Calculated properties

We ran DFT (PBEsol) on a (100) slab of CrP2 (about 7 Å thick, with W for the outermost Cr) and found that its density of states within about 0.2 eV of the Fermi level is 0.534 states/eV per atom.

When a (100)-oriented surface of Hf5N4 in #87 (7.1 Å film) is calculated with r²SCAN+D3(BJ), the density of states within about 0.2 eV of the Fermi level is 0.492 states/eV per atom.

We ran DFT-LDA on a 2D form of PtNb2S6 in #12 (1 layer) and found that its density of states within about 0.2 eV of the Fermi level is 0.154 states/eV per atom.

We ran vdW-DF-cx on the (10-10) surface of MgSc2B6 in P6/mmm (14.0 Å film) and found that its density of states within about 0.2 eV of the Fermi level is 0.238 states/eV per atom.

We ran DFT (PBEsol) on the (100) surface of RuIr4 in I4/m (15.1 Å film) and found that its density of states within about 0.2 eV of the Fermi level is 1.098 states/eV per atom.

We ran BLYP on a (001)-oriented surface of HfW2TiO8 in #71 (10.3 Å film) and found that its density of states within about 0.2 eV of the Fermi level is 0.509 states/eV per atom.

When the (001) surface of TiTaSb in I4/mmm (7.1 Å film) is calculated with DFT (PBEsol), the density of states within about 0.2 eV of the Fermi level is 0.717 states/eV per atom.

We ran DFT (PBEsol) on Ti3Ir2NiIn2Al in #38 and found that its density of states within about 0.2 eV of the Fermi level is 0.429 states/eV per atom, its shear modulus (Hill average) is 77.92 GPa, its Young's modulus (Hill average) is 202.6 GPa, its Poisson's ratio (Hill average) is 0.300, its longitudinal speed of sound in a polycrystal is 5.231 km/s and its transverse speed of sound in a polycrystal is 2.796 km/s.

When the (010) surface of Fe2Pt3 in Fdd2 (6.5 Å film) is calculated with HSE06 hybrid DFT, the density of states within about 0.2 eV of the Fermi level is 0.454 states/eV per atom, the spin polarisation near the Fermi level is -32.59 % and the largest spin moment on one atom is 3.568 μB.

We ran HISS on AgInBi in #71 and found that its density of states within about 0.2 eV of the Fermi level is 0.358 states/eV per atom.

When the (100) surface of AuCu2Zn in I-4m2 (7.5 Å film) is calculated with r2SCAN meta-GGA, the density of states within about 0.2 eV of the Fermi level is 0.286 states/eV per atom.

When Ti2GaC in #166 is calculated with r²SCAN+SOC, the density of states within about 0.2 eV of the Fermi level is 0.314 states/eV per atom and the mean Fermi velocity is 4.696 10⁵ m/s.

We ran r2SCAN meta-GGA on a (100)-oriented surface of Sr2RuCuO6 in #87 (7.9 Å film) and found that its density of states within about 0.2 eV of the Fermi level is 0.115 states/eV per atom, its spin polarisation near the Fermi level is -39.28 % and its largest spin moment on one atom is 1.667 μB.

We ran DFT (PBEsol) on a (001)-oriented surface of Ir2PtGe4 in #12 (5.6 Å film) and found that its density of states within about 0.2 eV of the Fermi level is 0.632 states/eV per atom.

When a (100)-oriented surface of Ta2NbMo5 in #139 (4.5 Å film) is calculated with DFT (PBEsol), the density of states within about 0.2 eV of the Fermi level is 1.227 states/eV per atom.

When V3Ru4Zn in #166 is calculated with WC, the density of states within about 0.2 eV of the Fermi level is 0.622 states/eV per atom.

We ran DFT (PBEsol) on a (001)-oriented surface of Pd8Zn2As in #71 (13.2 Å film) and found that its density of states within about 0.2 eV of the Fermi level is 0.484 states/eV per atom.

When the (110) surface of Sc4Te4Se in C2/m (7.5 Å film) is calculated with HSE06 hybrid DFT, the density of states within about 0.2 eV of the Fermi level is 0.493 states/eV per atom.

When Mn2Fe3Pd3Ni2 in #99 is calculated with HSEsol (remark: not the ground state), the density of states within about 0.2 eV of the Fermi level is 0.348 states/eV per atom, the spin polarisation near the Fermi level is -41.05 % and the largest spin moment on one atom is 4.308 μB.

When the (0001) surface of Zr6Ti12O in R-3m (9.6 Å film) is calculated with HSE06 hybrid DFT, the density of states within about 0.2 eV of the Fermi level is 1.116 states/eV per atom.

When a (10-10)-oriented surface of MgScPd4Ga2 in #166 (5.1 Å film) is calculated with r2SCAN meta-GGA, the density of states within about 0.2 eV of the Fermi level is 0.444 states/eV per atom.

When a (001)-oriented surface of Mg2La8In in #12 (7.6 Å film) is calculated with DFT (PBEsol), the density of states within about 0.2 eV of the Fermi level is 1.346 states/eV per atom.

We ran r²SCAN+SOC on a (001)-oriented surface of ScPtIn2 in #63 (7.6 Å film) and found that its density of states within about 0.2 eV of the Fermi level is 0.586 states/eV per atom.

When a (11-20)-oriented surface of MgYAu2Zn2 in #164 (6.7 Å film) is calculated with HSE06 hybrid DFT, the density of states within about 0.2 eV of the Fermi level is 0.543 states/eV per atom.

We ran r2SCAN meta-GGA on a (110)-oriented surface of Y8FeGa2 in #12 (14.3 Å film) and found that its density of states within about 0.2 eV of the Fermi level is 1.010 states/eV per atom.

When K2IrBr6 in Fm-3m is calculated with r2SCAN meta-GGA, the density of states within about 0.2 eV of the Fermi level is 0.883 states/eV per atom.

When a (010)-oriented surface of Cu5Sb in #12 (3.7 Å film) is calculated with EV93 (remark: doubtful), the density of states within about 0.2 eV of the Fermi level is 0.320 states/eV per atom.

When a (10-10)-oriented surface of La3CoGa3Ge2 in #189 (18.6 Å film) is calculated with HSE06 hybrid DFT, the density of states within about 0.2 eV of the Fermi level is 0.260 states/eV per atom, the spin polarisation near the Fermi level is 32.52 % and the largest spin moment on one atom is 1.578 μB.

We ran DFT (PBEsol) on a (11-20) film of BaSrCuGe (about 9 Å thick (on the ordered crystal's own axes), with Ca for the outermost Ba) and found that its density of states within about 0.2 eV of the Fermi level is 0.696 states/eV per atom.

When a (110)-oriented surface of CaLaZnIn in #216 (8.0 Å film) is calculated with DFT (PBEsol) (remark: doubtful), the density of states within about 0.2 eV of the Fermi level is 0.631 states/eV per atom.

We ran r2SCAN meta-GGA on a (001)-oriented surface of Ca2LaCu4Ga2 in #12 (16.1 Å film) (remark: doubtful) and found that its density of states within about 0.2 eV of the Fermi level is 0.655 states/eV per atom.

When a (001)-oriented surface of NbAu2 in #139 (12.1 Å film) is calculated with DFT (PBEsol) (remark: doubtful), the density of states within about 0.2 eV of the Fermi level is 0.747 states/eV per atom.